First-principles data

amorphous SiO2 with 4.1 OH per nm², reaction O-H* + WF6 → O-WF5* + HF at a full inhibitor layer of bis(dimethylamino)dimethylsilane (bound by SiMe2(NMe2)2 + H* → SiC4H12N* + C2H7N; 2.1 per nm²), 1.45 nm² cell, gas at 10 Pa
functional: transition-state theory on optB88-vdW//r2SCAN+rVV10
remark: not checked against measurements; one patch of a glass that a learned potential made; the slab has a lower form; with estimated vibrations
log10 of the site-normalised net rate (s⁻¹) at 250 °C, parallel reactions not considered: -9.1
log10 of the site-normalised net rate (s⁻¹) at 400 °C, parallel reactions not considered: -7.4
log10 of the site-normalised net rate (s⁻¹) at 550 °C, parallel reactions not considered: -6.2

bare W(110), reaction TiCl4 → TiCl2* + Cl* + Cl* (in which further bonds part too), 1.13 nm² cell, gas at 10 Pa
functional: transition-state theory on rev-vdW-DF2//r2SCAN+rVV10
remark: this method missed its lab check on sticking probabilities; an upper limit; no saddle was found; other bonds change too
log10 of the site-normalised net rate (s⁻¹) at 150 °C, parallel reactions not considered: 4.3
log10 of the site-normalised net rate (s⁻¹) at 250 °C, parallel reactions not considered: 4.2
log10 of the site-normalised net rate (s⁻¹) at 350 °C, parallel reactions not considered: 4.2
log10 of the site-normalised net rate (s⁻¹) at 450 °C, parallel reactions not considered: 4.2

bare C54-TiSi2(001), reaction Hf(NMe2)4 → C8H23HfN4* + H* (by C-H scission; Hf(NMe2)4 = tetrakis(dimethylamido)hafnium) at a full inhibitor layer of pyridine (bound by pyridine → C5H4N* + H*; 3.8 per nm²), 1.57 nm² cell, gas at 10 Pa
functional: transition-state theory on rev-vdW-DF2//r2SCAN+rVV10
remark: not checked against measurements; assumes that the H is carried off; the slab has a lower form; with estimated vibrations
log10 of the site-normalised net rate (s⁻¹) at 150 °C, parallel reactions not considered: -28.5
log10 of the site-normalised net rate (s⁻¹) at 250 °C, parallel reactions not considered: -24.5
log10 of the site-normalised net rate (s⁻¹) at 350 °C, parallel reactions not considered: -21.7

pristine Ru(0001), reaction Mo(NMe2)4 → C8H23MoN4* + H* (by C-H scission; Mo(NMe2)4 = tetrakis(dimethylamido)molybdenum), A = 1.01 nm², P = 10 Pa
functional: transition-state theory on optB88-vdW//r2SCAN+rVV10
remark: r2SCAN+rVV10 missed its lab check on sticking probabilities; crowded by its periodic images
log10 of the site-normalised net rate (s⁻¹) at 150 °C, parallel reactions not considered: 4.2
log10 of the site-normalised net rate (s⁻¹) at 250 °C, parallel reactions not considered: 4.1
log10 of the site-normalised net rate (s⁻¹) at 350 °C, parallel reactions not considered: 4.1
log10 of the site-normalised net rate (s⁻¹) at 450 °C, parallel reactions not considered: 4.1

β-Si3N4(0001) with 6.0 OH and 6.0 NH per nm², reaction O-H* + HfCpCl3 → O-HfCl3* + CpH (HfCpCl3 = trichloro(cyclopentadienyl)hafnium), 1.50 nm² cell, gas at 10 Pa
functional: transition-state theory on HSE06-D3(BJ)//r2SCAN+rVV10
remark: r2SCAN+rVV10 missed its lab check on sticking probabilities; includes a surface proton's move; the slab has a lower form; with estimated vibrations
log10 of the site-normalised net rate (s⁻¹) at 150 °C, parallel reactions not considered: -7.8
log10 of the site-normalised net rate (s⁻¹) at 250 °C, parallel reactions not considered: -6.5
log10 of the site-normalised net rate (s⁻¹) at 350 °C, parallel reactions not considered: -5.7
log10 of the site-normalised net rate (s⁻¹) at 450 °C, parallel reactions not considered: -5.1

non-crystalline HfO2 with 6.7 surface OH groups per square nanometer, reaction O-H* + MoO2Cl2 → O-MoOCl2(OH)*, A = 1.19 nm², P = 10 Pa
functional: transition-state theory on ωB97M-V//r2SCAN+rVV10
remark: r2SCAN+rVV10 missed its lab check on sticking probabilities; a higher saddle may lie on the way; one patch of a glass that a learned potential made; the product can fall back, so it assumes a further step that takes 1 s; with estimated vibrations
log10 of the site-normalised net rate (s⁻¹) at 150 °C, parallel reactions not considered: -2.9
log10 of the site-normalised net rate (s⁻¹) at 250 °C, parallel reactions not considered: -2.2
log10 of the site-normalised net rate (s⁻¹) at 350 °C, parallel reactions not considered: -2.1
log10 of the site-normalised net rate (s⁻¹) at 450 °C, parallel reactions not considered: -3.4

H-terminated Si0.5Ge0.5(100)-(2×1) (one H per dimer atom), reaction Si-H* + Si2H6 → Si-SiH2(SiH3)* + H2, A = 1.22 nm², P = 10 Pa
functional: transition-state theory on r2SCAN+rVV10
remark: this method missed its lab check on sticking probabilities; one random arrangement of the alloy; other bonds change too; with estimated vibrations
log10 of the site-normalised net rate (s⁻¹) at 150 °C, parallel reactions not considered: -22.0
log10 of the site-normalised net rate (s⁻¹) at 250 °C, parallel reactions not considered: -17.6
log10 of the site-normalised net rate (s⁻¹) at 350 °C, parallel reactions not considered: -14.6
log10 of the site-normalised net rate (s⁻¹) at 450 °C, parallel reactions not considered: -12.4

pristine Mo(110), reaction Hf(NMe2)4 → C8H23HfN4* + H* (by C-H scission; Hf(NMe2)4 = tetrakis(dimethylamido)hafnium), A = 1.12 nm², P = 10 Pa
functional: transition-state theory on r2SCAN+rVV10
remark: this method missed its lab check on sticking probabilities
log10 of the site-normalised net rate (s⁻¹) at 150 °C, parallel reactions not considered: 4.1
log10 of the site-normalised net rate (s⁻¹) at 250 °C, parallel reactions not considered: 4.1
log10 of the site-normalised net rate (s⁻¹) at 350 °C, parallel reactions not considered: 4.0
log10 of the site-normalised net rate (s⁻¹) at 450 °C, parallel reactions not considered: 4.0